DFT results

tetragonal LiGaSe₂ [P4̄m2, No. 115] | AFQMC | cohesive energy 3.498 eV/atom